## In2AlP3 (I-4m2), (001) slab, terminated by half a plane of In, with P and In beneath, from the bulk band edges
HSE06 results
electron affinity: 2.6 eV

## Nb3TeI7 (P3m1), I vacancy, site 3d at 0.5 0.5 0.22
HSE06 results
transition level above valence band (+1/0): 0.94 eV
transition level below conduction band (+1/0): 0.23 eV

## GeSb2Te4 (R3m)
r2SCAN+rVV10 results
nearest neighbours (Ge–Te): 2.82 Å
nearest neighbours (Sb–Te): 2.98 Å

## Ba3(AsO4)2 (R-3m), point defect V_Ba, Wyckoff position 6c at (0, 0, 0.21), growth conditions giving the defect its lowest formation energy
r2SCAN with HSE06 band edges results
formation energy with Fermi level in mid gap: -0.66 eV

## Mg5Zn (P4/mmm), (100) slab, terminated by Mg (out of 3 Mg), with Mg2Zn beneath
r²SCAN results
work function: 3.8 eV

## Na2Ni(SO4)2·4H2O (P2_1/c), (011) slab, terminated by half a plane of O, with half a plane of O, half a plane of O and Na beneath
r2SCAN+U results
outer atoms move out from slab middle (O): -0.24 Å

## La2YMg6 (P6/mmm), (11-20) surface, ending in Mg (out of 3 Mg) over 2 Mg (out of 3 Mg) and La2Y
r²SCAN results
tensile surface stress averaged over directions: 0.6 N/m

## Cu2AuGa (Pmmn), (010) slab, terminated by 2 Cu, with AuGa beneath
r²SCAN results
work function: 4.5 eV